- ZnSiAs2 in R3m: PET-OMat-S (machine-learned potential) volume 22.6 Å³ per atom